CoTiCl₅ (C2/m, No. 12) by r²SCAN+U+rVV10 -> formation energy -1.53 eV/atom
KSr3GeCl3 (I4132) by HSEsol -> formation energy -1.72 eV/atom
Ni₄As₃P₅ (R3, No. 146) by r²SCAN -> formation energy -0.34 eV/atom
PtGaI₇ (Cm, No. 8) by r²SCAN+D4 -> formation energy -0.22 eV/atom
1T-germanium diiodide by rev-vdW-DF2 -> formation energy -0.35 eV/atom [measured: formation enthalpy -88.002 kJ/mol, or -0.30403 eV/atom (298 K)]
Ti₂SbTe₂ (P3̄m1, No. 164) by r²SCAN+D4 -> formation energy -0.67 eV/atom
Sr₂FeIrO₆ (P4/mmm, No. 123) by r²SCAN -> formation energy -2.05 eV/atom
TaNbS (P4/nmm, No. 129) by r²SCAN+rVV10 -> formation energy -0.74 eV/atom
Sc₃Sn (Pm3̄m, No. 221) by r²SCAN -> formation energy -0.50 eV/atom
Ca₃In (P6₃/mmc, No. 194) by r²SCAN -> formation energy -0.36 eV/atom
Ag₂FeIO₆ (R3̄, No. 148) by r²SCAN+rVV10 -> formation energy -0.59 eV/atom
AlAsO4 (Pnc2) by r²SCAN -> formation energy -2.12 eV/atom [measured: AlAsO4 (P3121): formation enthalpy -1431.1 kJ/mol (298.15 K)]
LiBeSb (F4̄3m, No. 216) by r²SCAN -> formation energy -0.24 eV/atom
ellisite (Tl₃AsS₃) by r²SCAN -> formation energy -0.40 eV/atom
Sr3Pb2Mn5O15 (R-3m) by r²SCAN+U -> formation energy -2.17 eV/atom
Cr3Si11O16Se9 (P-3m1) by r²SCAN -> formation energy -2.09 eV/atom